DFT results

Formula, Symmetry, System, Theory, Remark, Result
ZnInGaO4, "R3m, No. 160", "Zn-site Si (Si_Zn), ordered cell, q = +2, no phonon-electron scattering, n_def = 1e20 cm⁻³, isotropic average", PBEsol (partly with r²SCAN force constants) + T-matrix and Boltzmann transport, "the same calculation in r2SCAN missed its lab check on dopants that give free carriers; the defect's scattering is probably a little low; the real, disordered material conducts heat much less well; probably a little high, from the phonon mesh", reduction in lattice thermal conductivity at 300 K 25 %; increase in thermal resistivity at 300 K 15 m K/kW
substitutional Mg at the Ni site 4.2 Å below the Al/Ni-terminated NiAl(110) surface, -, -, BEEF-vdW on rescaled rev-vdW-DF2 geometries, the same calculation in rev-vdW-DF2 missed its lab check on pure metals, "E_sub (Mg from Mg(s), Ni to FM Ni(s)) 2.08 eV"
a free-standing (010) film of 8 cation layers cut from polar orthorhombic (Pca21) ZrO2, -, "polar axis c, in-plane lattice relaxed, with areas as cut, bare", r²SCAN+rVV10, not checked against measurements, bond length averaged over cation layer 1 as counted from each of the two surfaces 2.087 angstrom; bond length averaged over cation layer 2 as counted from each of the two surfaces 2.147 angstrom; bond length averaged over cation layer 3 as counted from each of the two surfaces 2.155 angstrom; bond length averaged over cation layer 4 as counted from each of the two surfaces 2.150 angstrom
Co, "P63/mmc, No. 194", "cleavage through a sheet of In on Co sites in the (0001) plane, In areal density 4.78 nm⁻², i.e. 1 per 4 in-plane primitive cells, uncharged cell, interlayer spacing 1.98 Å at the cut", r²SCAN+rVV10 on rescaled PBEsol geometries, the same calculation in PBEsol missed its lab check, "change in relaxed work of separation per In atom (bulk-to-surface segregation energy, negative if embrittling) -2.38 eV; relative change in relaxed cleavage energy compared with the pristine crystal -35.6 %"
hybrid organosilica glass (SiCOH) with CH2 substituted for one in four bridging oxygens (simulation cell Si32C16O48H32), -, "reaction Si-O + H2O → Si-OH + H-O of one molecule with one Si-O bond, lowest identified by screening such bonds", r²SCAN+rVV10, this method missed its lab check on reaction energies; the glass is a bond-switching model, "energy change on reaction, starting from the free gas and the gas-free glass (negative when favoured) -0.44 eV"
Sc_i in amorphous Si3N4, -, Fermi level in the centre of the gap, r²SCAN+rVV10 on r²SCAN geometries, not checked against measurements; a learned potential made the glass; the guest binds to a flaw of the glass in some cells, ground-state charge state 1 e
α-quartz SiO2, -, "Si-site P paired with Si-site Ge (P_Si–Ge_Si), charge 0, spin 1/2, about C1 symmetry, nucleus: Ge with 4 O at 1.78 to 2.12 Å, part of the defect and with the most spin", PBEsol on HSE06 geometries, this charge is never the stable one, nuclear quadrupole coupling constant C_Q of ⁷³Ge 31.7 MHz; site spin magnetisation (Voronoi-cell integration) 0.456 electrons
the gas-phase reaction Al(CH2CHCH2)(N(CH3)2)2 → Al(N(CH3)2)2 + CH2CHCH2, -, -, r²SCAN-D4//PBE0-D3(BJ), not checked against measurements, reaction enthalpy at 298 K 249.4 kJ/mol
HfO2, "Pca21, No. 29", "O-site C (C_O), charge +3, spin 1/2, on the O site with 4 Hf at a mean 2.18 Å, about C1 symmetry, nucleus: O with 1 C at 1.39 Å and 3 Hf at 2.15 to 2.44 Å, 1.39 Å from the atom with the most spin", r²SCAN on HSE06 geometries, the electron may be partly the host's own; in a test radical the isotropic part was over 25% off the all-electron value, ¹⁷O hyperfine coupling (A_xx + A_yy + A_zz)/3 -19.3 MHz; ¹⁷O axial hyperfine parameter b with A∥ = a + 2b -14.9 MHz
surface decomposition of CH3CH(CH3)NCHCH3* to CH3CH(CH3)NCCH3* + H* on the Al termination of θ-CuAl2(001), -, -, RPBE//rev-vdW-DF2, -, E_a from the adsorbed reactant 0.97 eV; apparent activation energy relative to the gas-phase reactant 0.11 eV
"Mg/W co-substituted Pca2₁ ZrO2 (Mg on 3.12% of cation sites, W on 3.12% of cation sites)", -, "σ = 0, Zr30MgWO64 SQS (one configuration), monodomain, direction 1 = longest axis, direction 3 = +P defined from the fluorite structure", DFT-HSE06, not checked against measurements, "d33 -2.0 pm/V; d31 -8.1 pm/V; d32 -2.4 pm/V; d15 -5.9 pm/V; d24 7.1 pm/V; effective piezoelectric coefficient d33,f of a clamped film along c -4.39 pm/V"
clean (110) facet of Mo, -, "tetrakis(dimethylamido)hafnium adsorbed on a full inhibitor layer of pyridine (bound by pyridine → C5H4N* + ½ H2; 4.6 per nm²), less one molecule per cell,, simulation cell cross-section 1.54 nm²", r²SCAN+rVV10, not checked against measurements, "adsorption energy of the intact molecule, negative when bound -0.72 eV"